## CoFe₃V₄Ta₄ in P4/nbm, tetragonal
r2SCAN results
density: 11.35 g/cm³
mean distance to the nearest neighbour: 2.459 Å
lattice constant a: 5.834 Å
lattice constant c: 9.918 Å
mean distance from Co to its 10 nearest neighbours: 2.448 Å
mean distance from Fe to its 10 nearest neighbours: 2.525 Å

## Al₂Ga₂In₂AsSb₅ in P1, triclinic
HSE06 results
density: 5.139 g/cm³
mean distance to the nearest neighbour: 2.618 Å
lattice constant a: 6.195 Å
lattice constant b: 7.588 Å
lattice constant c: 8.787 Å
mean distance from Ga to its 4 nearest neighbours: 2.653 Å

## AlCu₂AuMg₄ in C2/m, monoclinic
PBEsol results
density: 5.612 g/cm³
mean distance to the nearest neighbour: 2.719 Å
mean distance from Al to its 8 nearest neighbours: 2.827 Å

## K2Li2TiS4 in P1
r2SCAN results
density: 2.056 g/cm³
mean distance to the nearest neighbour: 2.473 Å
lattice constant a: 7.169 Å
lattice constant b: 8.082 Å
lattice constant c: 8.242 Å
mean distance from Li to its 3 nearest neighbours: 2.444 Å

## MnAl₃Zn₂S₈ in R3̄m, rhombohedral
r2SCAN results
density: 3.443 g/cm³
mean distance to the nearest neighbour: 2.354 Å
lattice constant a: 7.096 Å
lattice constant c: 17.36 Å
mean distance from Al to its 6 nearest neighbours: 2.412 Å

## Ru₄Y₂BCP₂ in C2/m, monoclinic
r2SCAN results
density: 7.494 g/cm³
mean distance to the nearest neighbour: 2.138 Å
lattice constant a: 10.96 Å
lattice constant b: 3.823 Å
lattice constant c: 7.052 Å
β of the conventional cell: 90.57 °

## K4ZnAsP in R3m
PBEsol results
density: 2.256 g/cm³
mean distance to the nearest neighbour: 2.846 Å
lattice constant a: 5.634 Å
lattice constant c: 26.33 Å
mean distance from P to its nearest neighbour: 2.195 Å
mean distance from As to its nearest neighbour: 2.293 Å

## GaIn₃Al₄N₈ in Cm, monoclinic
r2SCAN results
density: 5.304 g/cm³
mean distance to the nearest neighbour: 1.936 Å
lattice constant a: 22.12 Å
lattice constant b: 3.270 Å
lattice constant c: 5.679 Å
β of the conventional cell: 104.9 °